Calculated properties

Calculations on In2AlGa5Sb2As6 (Fmm2) with DFT-HSE06 yield an InAl3SbAs3–InGa3SbAs3 mixing energy (Pmm2 endmembers as reference) of 4.797 meV/atom.